Computed values

Compound & Space group & Method & Remark & net magnetic moment μ [μ_B/atom] \\
\hline
Bi₂IrO₇ & Imma & r²SCAN+rVV10 & - & 0.00 \\
CsLiMg₃Co₈Si₁₆O₄₀F₈ & C2 & r²SCAN+U+rVV10 & the magnetic order is undecided & 0.31 \\
TeO₃ & C2/c & r²SCANh & - & 0.00 \\
IrMoO₅ & P1̄ & r²SCAN+rVV10 & the magnetic order is undecided & 0.00 \\
Cu2Ga5O2N & C2/m & r²SCAN & - & 0.00 \\
Tl₂ZnSnTe₄ & I4̄2m & r²SCAN+rVV10 & - & 0.00 \\
ordered Hg₀.₄Zn₀.₆O & Cmc2₁ & r²SCAN+rVV10 & - & 0.00 \\
Cs4SiTe4 & P-43n & SCAN & - & 0.00 \\
NbVS₃ & P312 & r²SCAN+rVV10 & the magnetic order is undecided & 0.00 \\
Zn₂SnSb₂Te & P3m1 & r²SCAN+rVV10 & - & 0.00 \\
BaTi₃Ga₅ & C2/m & r²SCAN & - & 0.03 \\
Mn2Al2Sn3Si2 & Immm & r²SCAN & - & 0.00 \\
BaFe₂O₄ & I4₁/a & r²SCAN & - & 0.00 \\
CaSc₂Ni & Pmc2₁ & r²SCAN & - & 0.03 \\
In₂O₃ & P2₁/c & r²SCAN & - & 0.00 \\
stannite Ag₂ZnSiS₄ & - & r²SCAN+rVV10 & - & 0.00 \\
YSc₄N₅ & C2/m & r²SCAN & - & 0.00 \\
TaNbO₄F₂ & P1 & r²SCAN & - & 0.00 \\
SrWBS₅ & Pc & r²SCAN & - & 0.00 \\
GeSi2N4 & P-3m1 & r²SCAN+rVV10 & - & 0.00 \\
ZrO(NO3)2 & Pnma & r²SCAN+rVV10 & - & 0.00 \\
ReTe2Cl12 & P-1 & r²SCAN+rVV10 & - & 0.00 \\
TiMn₂Pd₂ & Immm & r²SCAN & - & 0.00 \\
Mg2Cr2S5 & C2/m & r²SCAN+rVV10 & the magnetic order is undecided & 0.67 \\